{"compound": "Al2SeSCl2", "space_group": "#6", "method": "rev-vdW-DF2", "G_Hill [GPa]": 13.97, "E_Hill [GPa]": 35.48, "median optical transition energy [eV]": 7.113, "Poisson's ratio from the Hill-averaged bulk and shear moduli": 0.270}
{"compound": "BeHg3S2Se2", "space_group": "#160", "method": "PET-MAD-S 1.6+D3(BJ) (machine-learned potential)", "G_Hill [GPa]": 16.01, "E_Hill [GPa]": 43.91, "second-order elastic constant C11 [GPa]": 72.71, "second-order elastic constant C12 [GPa]": 42.21, "second-order elastic constant C13 [GPa]": 43.69, "second-order elastic constant C33 [GPa]": 120.0}
{"compound": "ordered SnS0.2Te0.8", "space_group": "#166", "method": "MACE-MPA-0 (machine-learned potential)", "G_Hill [GPa]": 20.29, "E_Hill [GPa]": 52.14, "second-order elastic constant C11 [GPa]": 66.43, "second-order elastic constant C12 [GPa]": 24.81, "second-order elastic constant C13 [GPa]": 31.79, "second-order elastic constant C33 [GPa]": 54.56}
{"compound": "BeNi2Si", "space_group": "P4/mmm", "method": "PET-OMat-S (machine-learned potential)", "G_Hill [GPa]": 54.02, "E_Hill [GPa]": 147.8, "second-order elastic constant C11 [GPa]": 197.7, "second-order elastic constant C12 [GPa]": 173.9, "second-order elastic constant C13 [GPa]": 177.5, "second-order elastic constant C33 [GPa]": 237.6}
{"compound": "SbB3N2P2", "space_group": "P3m1", "method": "MACE-MPA-0 (machine-learned potential)", "remark": "doubtful: it relaxed to a cell whose proportions differ from the given one's by over 8%", "G_Hill [GPa]": 25.41, "E_Hill [GPa]": 68.46, "second-order elastic constant C11 [GPa]": 178.8, "second-order elastic constant C12 [GPa]": 71.85, "second-order elastic constant C13 [GPa]": 30.42, "second-order elastic constant C33 [GPa]": 95.89}
{"compound": "KHf2PbS6", "space_group": "C2/c", "method": "MACE-MPA-0 (machine-learned potential)", "G_Hill [GPa]": 10.29, "E_Hill [GPa]": 24.64, "Poisson's ratio from the Hill-averaged bulk and shear moduli": 0.197, "polycrystalline P-wave velocity [km/s]": 2.370, "transverse wave speed cT in a polycrystalline solid [km/s]": 1.456, "Debye temperature (elastic) [K]": 159.0}
{"compound": "FeCoPtNi", "space_group": "#47", "method": "EAM (force field)", "G_Hill [GPa]": 51.75, "E_Hill [GPa]": 142.0, "Poisson's ratio from the Hill-averaged bulk and shear moduli": 0.372, "polycrystalline P-wave velocity [km/s]": 4.416, "transverse wave speed cT in a polycrystalline solid [km/s]": 1.992, "Debye temperature (elastic) [K]": 294.3}
{"compound": "CeScNi2Bi2", "space_group": "#115", "method": "PET-OMat-S (machine-learned potential)", "G_Hill [GPa]": 42.62, "E_Hill [GPa]": 108.6, "second-order elastic constant C11 [GPa]": 138.7, "second-order elastic constant C12 [GPa]": 62.96, "second-order elastic constant C13 [GPa]": 39.02, "second-order elastic constant C33 [GPa]": 159.9}
{"compound": "Cu2ZnCl4", "space_group": "#121", "method": "GFN1-xTB (tight binding)", "G_Hill [GPa]": 6.99, "E_Hill [GPa]": 18.91, "second-order elastic constant C11 [GPa]": 24.12, "second-order elastic constant C12 [GPa]": 17.28, "second-order elastic constant C13 [GPa]": 19.88}
{"compound": "Sr4Al5Zn", "space_group": "#38", "method": "SevenNet-0 (machine-learned potential)", "remark": "doubtful: it relaxed to a cell whose proportions differ from the given one's by over 8%", "G_Hill [GPa]": 11.32, "E_Hill [GPa]": 30.38, "Poisson's ratio from the Hill-averaged bulk and shear moduli": 0.343, "polycrystalline P-wave velocity [km/s]": 3.964, "transverse wave speed cT in a polycrystalline solid [km/s]": 1.940, "Debye temperature (elastic) [K]": 207.8}
{"compound": "InAsO4", "space_group": "P21/c", "method": "PBEsol", "G_Hill [GPa]": 95.12, "E_Hill [GPa]": 243.3, "Poisson's ratio from the Hill-averaged bulk and shear moduli": 0.279, "polycrystalline P-wave velocity [km/s]": 6.940, "transverse wave speed cT in a polycrystalline solid [km/s]": 3.843}
{"compound": "Ba4SbBr5", "space_group": "C2/m", "method": "PBEsol", "G_Hill [GPa]": 7.87, "E_Hill [GPa]": 21.10, "Poisson's ratio from the Hill-averaged bulk and shear moduli": 0.341, "polycrystalline P-wave velocity [km/s]": 2.669, "transverse wave speed cT in a polycrystalline solid [km/s]": 1.312}
{"compound": "Mn3SiTe4", "space_group": "#121", "method": "PET-OMat-S (machine-learned potential)", "remark": "not the ground state", "G_Hill [GPa]": 12.93, "E_Hill [GPa]": 34.14, "second-order elastic constant C11 [GPa]": 47.49, "second-order elastic constant C12 [GPa]": 23.84, "second-order elastic constant C13 [GPa]": 23.71, "second-order elastic constant C33 [GPa]": 47.06}
{"compound": "Ta2PtSi2", "space_group": "Immm", "method": "PET-OMat-S (machine-learned potential)", "G_Hill [GPa]": 80.57, "E_Hill [GPa]": 214.5, "Poisson's ratio from the Hill-averaged bulk and shear moduli": 0.331, "polycrystalline P-wave velocity [km/s]": 4.909, "transverse wave speed cT in a polycrystalline solid [km/s]": 2.468, "Debye temperature (elastic) [K]": 331.2}
{"compound": "Zr4AgC2Bi", "space_group": "#187", "method": "MACE-MPA-0 (machine-learned potential)", "G_Hill [GPa]": 48.25, "E_Hill [GPa]": 127.4, "second-order elastic constant C11 [GPa]": 198.3, "second-order elastic constant C12 [GPa]": 89.65, "second-order elastic constant C13 [GPa]": 77.43, "second-order elastic constant C33 [GPa]": 177.8}
{"compound": "Fr2KInCl6", "space_group": "#225", "method": "PBEsol", "G_Hill [GPa]": 8.08, "E_Hill [GPa]": 21.22, "second-order elastic constant C11 [GPa]": 42.02, "second-order elastic constant C12 [GPa]": 7.45, "second-order elastic constant C44 [GPa]": 4.58}
{"compound": "ordered CuAlSi0.5Ge0.5Se4", "space_group": "#5", "method": "SevenNet-0+D3(BJ) (machine-learned potential)", "G_Hill [GPa]": 20.17, "E_Hill [GPa]": 52.51, "Poisson's ratio from the Hill-averaged bulk and shear moduli": 0.301, "polycrystalline P-wave velocity [km/s]": 3.859, "transverse wave speed cT in a polycrystalline solid [km/s]": 2.058, "Debye temperature (elastic) [K]": 241.6}
{"compound": "Cs2CaSnO4", "space_group": "P-1", "system": "P-1 order", "method": "SevenNet-l3i5 (machine-learned potential)", "G_Hill [GPa]": 36.07, "E_Hill [GPa]": 92.35, "max. Γ phonon freq. (computed cell) [1/cm]": 494.2, "ΔE relative to the P2/m configuration [meV per atom]": -13.10, "Poisson's ratio from the Hill-averaged bulk and shear moduli": 0.280, "polycrystalline P-wave velocity [km/s]": 4.584}
{"compound": "Ta6Pt7", "space_group": "R-3m", "method": "PET-OMat-S (machine-learned potential)", "G_Hill [GPa]": 55.03, "E_Hill [GPa]": 153.2, "second-order elastic constant C11 [GPa]": 408.5, "second-order elastic constant C12 [GPa]": 181.9, "second-order elastic constant C13 [GPa]": 126.0, "second-order elastic constant C33 [GPa]": 433.9}
{"compound": "In2Al5As6Bi", "space_group": "#160", "method": "MACE-MPA-0 (machine-learned potential)", "G_Hill [GPa]": 20.80, "E_Hill [GPa]": 56.11, "second-order elastic constant C11 [GPa]": 95.84, "second-order elastic constant C12 [GPa]": 45.35, "second-order elastic constant C13 [GPa]": 43.13, "second-order elastic constant C33 [GPa]": 101.9}
{"compound": "CuIn2SbSe2", "space_group": "#119", "method": "r2SCAN", "G_Hill [GPa]": 21.41, "E_Hill [GPa]": 56.61, "second-order elastic constant C11 [GPa]": 91.26, "second-order elastic constant C12 [GPa]": 27.54, "second-order elastic constant C13 [GPa]": 44.00, "second-order elastic constant C33 [GPa]": 65.49}
{"compound": "TaTi3Bi2P2", "space_group": "P3m1", "method": "PET-MAD-S 1.6 (machine-learned potential)", "G_Hill [GPa]": 68.35, "E_Hill [GPa]": 171.3, "second-order elastic constant C11 [GPa]": 186.6, "second-order elastic constant C12 [GPa]": 72.29, "second-order elastic constant C13 [GPa]": 84.64, "second-order elastic constant C33 [GPa]": 184.0}
{"compound": "CuCo3Ni2", "space_group": "#38", "method": "PET-OMat-S (machine-learned potential)", "G_Hill [GPa]": 79.38, "E_Hill [GPa]": 209.1, "Poisson's ratio from the Hill-averaged bulk and shear moduli": 0.317, "polycrystalline P-wave velocity [km/s]": 5.728, "transverse wave speed cT in a polycrystalline solid [km/s]": 2.966, "Debye temperature (elastic) [K]": 444.9}
{"compound": "Ta3Tl2S6", "space_group": "R32", "method": "PET-MAD-S 1.6 (machine-learned potential)", "G_Hill [GPa]": 29.90, "E_Hill [GPa]": 76.28, "second-order elastic constant C11 [GPa]": 139.7, "second-order elastic constant C12 [GPa]": 36.55, "second-order elastic constant C13 [GPa]": 23.50, "second-order elastic constant C33 [GPa]": 82.78}